Computed values

| Compound | Space group | Theory | Atomic volume [Å3/atom] |
|---|---|---|---|
| Hg2Mg2S3Se | R-3m, #166 | PET-OMat-S (machine-learned potential) | 21 |
| Ni3Cu6Sn2Bi | P3m1 | HSE03 | 14 |